amorphous In-Ga-Zn oxide (In:Ga:Zn = 2:1:3), O atom (neighbours In at 2.05 Å (which has 5 O), In at 2.09 Å (6 O), In at 2.11 Å (6 O); 2.95 Å from the defect) at interstitial H (charge -1; as H on metal; nearest metals Zn at 1.7 Å, In at 1.9 Å, Zn at 2.9 Å, Zn at 3.4 Å and Ga at 3.5 Å) | r²SCAN (remark: such values missed their lab check; a learned potential made the glass; usually not the lowest form at this charge; includes a lasting rearrangement of the glass) | ¹⁷O quadrupole coupling constant (C_Q) 4.41 MHz | quadrupolar asymmetry parameter ηQ 0.39